DFT results

## SrAu3Zn2 (P6/mmm), Al replacing Zn, 1 of 12 replaced
DFT-r2SCAN results
substitution energy: -0.30 eV

## Pd2Pt6Si (Immm)
PET-MAD-S 1.6 (machine-learned potential) results
remark: doubtful: the cell and its end members may not have kept one structure
enthalpy of mixing ΔH_mix from the I4/mmm end members Pd8Si and Pt8Si: -10.07 meV per atom

## TaNbWMo (P4mm), (110) surface, 4.5 Å film
DFT (LDA) results
remark: doubtful: it includes the strain energy of another functional's geometry
surface energy per unit area: 3.10 J/m^2

## Sc2GeSe4 (R3m), neutral Ge-on-Se antisite (site 2 of 4), 28-atom cell, μ_i = μ_i(pure element)
r2SCAN+rVV10 results
ΔE_f: 4.49 eV

## Ge (P43212), Sn substituting for Ge (site 1 of 2), 1 in 48
DFT (LDA) results
calculated widest gap in the density of states around E_F: 0.292 eV
calculated highest occupied to lowest unoccupied eigenvalue gap: 0.292 eV

## SrZn2Sn2 (P2_1/m), (100) surface plane, thickness t = 18.7 Å
PET-OMat-S (machine-learned potential) results
surface energy per unit area: 0.48 J/m^2

## Mg3HfTi2N6 (C2/m)
LAK results
remark: doubtful
electron effective mass: 0.48 m_e

## HfIrCu4 (F-43m), Ta substituting for Hf, 1 in 4
DFT-HSE06 results
remark: doubtful: it includes the strain energy of another functional's geometry
substitution energy: 0.64 eV